DFT results

crystal	symmetry	system	method	remark	result
ordered Ru₈Si₀.₅Ge₀.₅	C2/m	-	MACE-MPA-0 (machine-learned potential)	-	energy of formation 0.04 eV per atom
ordered PtS₀.₇₅Se₁.₂₅	-	neutral S-site vacancy (V_S) (site 2 of 3) in a sheet, pure-element reservoirs, 36-atom supercell	r2SCAN+SOC	doubtful: it includes the strain energy of another functional's geometry	defect formation energy 2.21 eV
SrCu₃Si₂	P6₃/mmc	-	r2SCAN	-	density of states within about 0.4 eV of the Fermi level 0.362 states/eV per atom
Rh₅Ge₇	I4mm	Pb atom occupying a Ge lattice site (Pb_Ge) (site 1 of 3), substituted fraction x = 1/21	PBEsol	-	density of states within about 0.4 eV of the Fermi level 0.408 states/eV per atom